Calculations on FeLa$_{3}$O$_{6}$ (Cmc2$_{1}$) (ferromagnetic (001) planes stacked antiferromagnetically) with optB88-vdW yield a magnetization M of 0.0 Bohr magnetons per atom.

With r²SCAN, we obtain for RuCo3GeSi3 (R3) (-1% biaxial strain in the (0001) plane) a magnetization M of 0.1 Bohr magnetons per atom.